Q: What does PW91 give for the (111) surface of cubic Fe₃Si (triiron silicide) [No. 221] (thickness t = 8.3 Å)?
A: The work function is 4.84 eV.

Q: What does DFT (LDA) give for a 2D form of hexagonal MoSTe [No. 186] (2 ML)?
A: The work function is 3.51 eV.

Q: What does DFT-PBE give for the (112̄0) surface of rhombohedral CuCrS₂ (copper chromium disulfide) [No. 160] (thickness t = 6.9 Å)?
A: The work function is 4.67 eV.

Task: estimate the DFT (LDA) result for a sheet of NbSSe [P63mc] (3 layers) (remark: doubtful).
Answer: work function 5.91 eV